Calculated properties

bare tungsten(110), MoOCl4 adsorbed on a full inhibitor layer of butanal (bound by butanal → C4H7O* + ½ H2; 4.0 per nm²), 1.48 nm² of surface per supercell by r2SCAN+rVV10 (remark: it binds more strongly between the inhibitors; the adsorbed precursor is ionized, so this holds only at about one per cell) -> shortest distance from the molecule's Cl to an inhibitor's H 2.72 Å, height of the precursor's Mo above the undisturbed layer's top heavy atom 1.0 Å, net Bader charge of the adsorbed molecule -0.73 e